Within r2SCAN meta-GGA, the (11-1) surface plane of calcium copper gallium fluoride CaCu2GaF8 (C2/m) (top layer half a layer of Ca, then F) is found to have a site-projected magnetic moment of the outermost Cu atoms of 0.33 μB.
The (110) surface of SrNi2V2O8 (I41cd) (ending in half a plane of O over O (out of NiV2O4), NiV2O3 (out of NiV2O4), half a plane of O, O, Sr2Ni2O2, O and 2 O, from the bulk band edges) was studied in r2SCAN+U, where its electron affinity equals 5.32 eV.
Within r2SCAN meta-GGA, the (001) surface plane of tricalcium disilicate (P2_1/c) (top layer O, then Ca and SiO2) is found to have a surface relaxation Δz of the outer O atoms (relative to the slab center, outward positive) of -0.50 Å.
A N–H defect pair (N_O–H_i) in monoclinic gallia was studied in r2SCAN meta-GGA (remark: N_O–H_i(+5) may not be converged), where its association energy for (N_O-H_i)^{5+} from N_O^{4+} + H_i^{+} (positive = bound) equals -1.10 eV.
HfSeS (C2/m) was studied in r2SCAN+rVV10, where its monolayer E_vac − E_VBM equals 6.11 eV, its electron affinity E_EA of the free-standing monolayer equals 5.12 eV, its vertical distance between the top and bottom atoms of a layer equals 3.20 Å, its single-layer strain on separation from the parent crystal equals 0.0 %, its d_interlayer (bulk) equals 6.25 Å and its shortest interlayer contact equals 3.77 Å.
Within HSE06 hybrid DFT, the (20-1) surface of Sr2Bi2O2Se3 (C2/m) (ending in Se over Bi, from the bulk band edges) is found to have an electron affinity of 3.38 eV.
Cl on O's site next to Sn on Zn's site in wurtzite ZnO (P63mc) was studied in PBE0, where its association energy for (Cl_O-Sn_Zn)^{3+} from Cl_O^{+} + Sn_Zn^{2+} (positive = bound) equals -1.22 eV.
A substitutional Al impurity at the Ti site (Al_Ti) in hafnium titanate (P2/c) (growth conditions giving the lowest defect formation energy) was studied in r2SCAN with HSE06 band edges, where its ΔE_f(q = +1) with the Fermi energy at the VBM equals 1.02 eV, its ΔE_f(q = 0) with the Fermi energy at the VBM equals 1.77 eV and its ΔE_f(q = -1) with the Fermi energy at the VBM equals 2.74 eV.
A neutral S vacancy in 3R-MoS2 (R3m) (site 3a at 0 0 0.25, S-rich) was studied in r2SCAN+rVV10, where its energy of formation with atoms fixed at their unrelaxed positions equals 3.25 eV and its change in net magnetic moment equals 0.0 μB.
Within r2SCAN+rVV10, the (-112) surface plane of Ge4Se3S (P-1) (top layer 2 Se, then Se) is found to have a surface relaxation Δz of the outer Se atoms (relative to the slab center, outward positive) of 0.07 Å.
A neutral Cu vacancy defect (Vac_Cu) in Ca3Cu2Al7 intermetallic (R-3m) (in the copper-rich limit) was studied in r2SCAN meta-GGA, where its defect formation energy equals 0.95 eV.
The (001) surface plane of r-TiAl2 (top layer Al, then Ti) was studied in r2SCAN meta-GGA, where its surface energy per unit area equals 1.72 J m⁻².
Within r2SCAN with HSE06 band edges, a substitutional Cr impurity at the Mg site (Cr_Mg) in magnesium zinc selenide MgZn3Se4 (P-43m) is found to have a N_unpaired (q = +2) of 2, a N_unpaired (q = +1) of 3, a N_unpaired (q = 0) of 4 and a N_unpaired (q = -1) of 5.
Within r2SCAN with HSE06 band edges, a native N interstitial (N_i) in wurtzite gallium(III) nitride (P6_3mc) is found to have a N_unpaired (q = +2) of 1, a N_unpaired (q = +1) of 2, a N_unpaired (q = 0) of 1 and a N_unpaired (q = -1) of 0.00.
The (010) surface plane of C2H7GdO8S (P-1) (top layer H (out of HO), then C (out of CH2O), H2O (out of CH2O), H, C, O (out of HO) and H, from the bulk band edges) was studied in r2SCAN+rVV10, where its ionization potential (IP) equals 7.04 eV.
A native O interstitial (O_i) in calcium pyrotantalate (C2/m) was studied in r2SCAN with HSE06 band edges, where its N_unpaired (q = +2) equals 0.00, its N_unpaired (q = +1) equals 1, its N_unpaired (q = 0) equals 0.00, its N_unpaired (q = -1) equals 1 and its N_unpaired (q = -2) equals 0.00.